Computed values

Ca2CrP3 (calcium chromium phosphide) (P-1, #2), -3% isotropic strain within the (001) plane
functional: HSE06
computed energy band gap: 0.00 eV

BaCaZnP2 (barium calcium zinc phosphide) (Cmc21, #36)
functional: PET-OMat-S (machine-learned potential)
atomic volume: 25.3 Å^3/atom